Computed values

| compound | space group | system | method | remark | result |
|---|---|---|---|---|---|
| NF₃ on trimethylsilylated α-cristobalite SiO₂(101) (2.4 OSiMe3 and 2.4 OH per nm²) | - | coverage 0.61 per nm², reacted: split into CH3NF2 (with CH3 from the surface, unbound) and F (on Si), 1 F-N bond opened | r2SCAN+rVV10 | not checked against measurements; one of several forms of this termination; other products may be lower | energy of reactive adsorption from the gas phase, negative for exothermic adsorption -3.70 eV |
| a free-standing (001) film of 6 cation layers cut from tetragonal (P42/nmc) ZrO2 | - | indexed on a 3.6 × 3.6 × 5.2 Å cell, with 2 × (O replaced by NH) on each face per 26 Å² cell | HSE06 on r2SCAN+rVV10 geometries | not checked against measurements; sensitive to the arrangement of H | magnitude of the vacuum potential step across the slab 0.00 eV; ionization potential change ΔI compared with the bare slab (bulk valence band top to vacuum level, both faces averaged) -2.05 eV |
| ZnInGaO4 | R3m | Au on Ga's site | DD-RSH-CAM | this charge state isn't settled | closest gold–oxygen distance, charge state +2 1.95 Å; off-centre displacement of the Au atom at charge +2 0.57 Å; closest gold–oxygen distance, charge state 0 1.96 Å; off-centre displacement of the Au atom at charge 0 0.05 Å; closest gold–oxygen distance, charge state -1 2.07 Å; off-centre displacement of the Au atom at charge -1 0.09 Å |
| gas-phase dissociation FeMe → Fe + CH3 | - | - | CCSD(T)//ωB97X-D3(BJ) | not checked against measurements; spin-contaminated | bond dissociation energy at 0 K 1.69 eV |
| amorphous InGaO_x (In/Ga = 3/1) | - | interstitial H (charge -1; with two electrons trapped on metals) | DFT-r2SCAN | not checked against measurements; a learned potential made the glass; without the cell's charged background, about 0.2 eV higher per unit of positive charge; with the core hole its sign may differ; most sites may ionize in a larger cell; some sites aren't minima in HSE06; some sites include a lasting rearrangement of the glass; most sites are probably less stable than at charge +1 | initial-state O 1s binding energy shift (averaged over non-hydroxyl O within 4 Å of the defect, relative to the same atoms in the defect-free structure, mean of 15 sites) -0.04 eV; initial-state O 1s ⟨E_B(with defect) − E_B(without defect)⟩ over the same non-OH O atoms within 4 Å of the defect (minimum of 15 sites) -0.29 eV; initial-state O 1s ⟨E_B(with defect) − E_B(without defect)⟩ over the same non-OH O atoms within 4 Å of the defect (maximum of 15 sites) 0.18 eV |
| bare monoclinic HfO2(-111) | - | surface O atom (bonded to 2 Hf, and to Si of the adsorbate; 0.2 Å above the adsorbate-free surface's top heavy atom) beside reacted Si2Cl6 (split into Cl4Si2 (on Hf and O) and 2 × Cl (on Hf)), coverage 0.76 per nm² | r2SCAN on r2SCAN+rVV10 geometries | other products may be lower | Bader effective charge of oxygen in the ground state -1.51 e; QTAIM charge of O in the presence of the core hole, including the hole's charge -0.89 e |
| HCl-treated bixbyite Y₂O₃(111) (bare before treatment, 1.5 HCl/nm² adsorbed) | - | removal of one surface atom as H2O(g), in-plane supercell area: 1.94 nm2 | RPBE//r2SCAN+rVV10 | not checked against measurements; an upper bound | removal energy at the easiest site found, with any ligands taken from the surface 2.69 eV |
| a 2-atom Cu cluster on bare RuO2(110) | - | lowest form found, unreacted with the surface | RPBE | the same calculation in r2SCAN+rVV10 missed its lab check; the slab's magnetism may be an artefact | island binding energy per atom with respect to well-separated adatoms (> 0 if bound) 0.64 eV; adatom detachment energy (one atom, final state an isolated adatom) 1.29 eV; ΔE per atom relative to bulk metal 0.68 eV; E_b = (E_slab + n E_atom − E_cluster/slab)/n 2.36 eV |
| substitutional N on the O site in amorphous Ga-Zn-O (Ga:Zn = 5:1) | - | O site originally coordinated by two Ga at 1.90 and 1.92 Å and two Zn at 2.01 and 2.12 Å | HISS | a learned potential made the glass; not checked against measurements, and a related check on crystals missed; one site in one model | O vacancy filling energy relative to ½N₂ (q = 0 empty, q = -1 filled, E_F at the CBM, negative if exothermic) -1.29 eV; O vacancy filling energy relative to ½N₂ (q = +2 empty, q = -1 filled, E_F at the CBM, negative if exothermic) -3.87 eV |
| gaseous Zr(NH2)(NMe2)2 | - | name: amidobis(dimethylamido)zirconium | ωB97M-V//ωB97X-D3(BJ) | - | Zr-centred 4d character of the orbital holding the additional electron in the structurally relaxed anion 50 %; Zr-centred 5s character of the orbital holding the additional electron in the structurally relaxed anion 38 %; weight of the relaxed anion's excess-electron orbital outside the span of the occupied free-atom shells 7 %; r.m.s. radius of the attached electron's orbital in the geometry-optimised anion 2.5 Å |
| amorphous Si₄₀O₇₀ (SiOₓ, x = 1.75) | - | reaction Si-O + HF → Si-F + H-O of one molecule with one Si-O bond, one bond picked for low TS energy, r = 1.65 Å, attacked Si coordination: 3 O + 1 Si, leaving O coordination: 2 Si, angle at leaving atom: 135° | transition-state theory on r2SCAN+rVV10 | not checked against measurements; the glass is a bond-switching model; may be several orders of magnitude too high; no tunnelling or back reaction | log10 of the rate constant in s⁻¹ from the pre-reaction complex at 25 °C 1.9; log10 of the number of reactions per bond per second at 25 °C when equilibrated with the gas at 1 bar 1.9 |
| silicon-doped tetragonal ZrO₂ (space group P42/nmc) with clustered, neighbouring dopants occupying 12.5% of the cation sites | - | σ = 0, Zr₂₈Si₄O₆₄ supercell | r2SCAN+rVV10 | not checked against measurements; the tetragonal cell is distorted, and is tetragonal only on average | shortest axis of the pseudocubic unit cell 5.043 Å; length of the middle pseudocubic axis 5.063 Å; maximum pseudocubic lattice parameter 5.171 Å |
| zinc-blende GaAs | F-43m | vacancy of Ga next to interstitial H, charge 0, spin 1, about Cs symmetry, nucleus: As with 3 Ga at 2.44 to 2.46 Å, with the most spin, mean of 2 alike | DD-PBE0 on HSE06 geometries | the ground state is unsure | ⁷⁵As nuclear quadrupole coupling constant 45.0 MHz; net spin within the atom's Voronoi cell 0.359 electrons |
| gallium interstitial in hydrogenated silicon nitride glass (SiN:H), 20 at.% hydrogen | - | in the 0 charge state, mean over the most stable site of each cell | PBEsol on r2SCAN geometries | not checked against measurements; the glass is a bond-switching model; the guest binds to a flaw of the glass in some cells | incorporation energy with respect to bulk Ga 1.63 eV; solution energy relative to an isolated Ga atom -1.43 eV |
| elementary step BCl₃* → BCl₂* + Cl* on B-covered Mo(321) with 23.4 preadsorbed B atoms per nm² | - | periodic surface cell of 1.11 square nanometres | optB88-vdW//rev-vdW-DF2 | the same calculation in rev-vdW-DF2 missed its lab check on clean surfaces' barriers; the layer has a lower arrangement that the search missed; the saddle has no imaginary mode on a rigid slab; the surface itself rearranges; counts from the reactant's rearranged layer; the clean surface was searched harder than the layer | ΔΔE_TS (covered − clean, each vs. gas phase) 1.52 eV |
| fluorinated bixbyite In₂O₃(111) with 3.4 F/nm² | - | reaction In(hfac)2* + F* + Hhfac(g) → In(hfac)3* + HF(g) at a top In atom (originally bonded to 3 O and 3 F), in-plane supercell area: 1.78 nm2 | ωB97M-V//r2SCAN+rVV10 | not checked against measurements; a state may be metastable | ΔE_rxn for the ligand-uptake step 1.05 eV |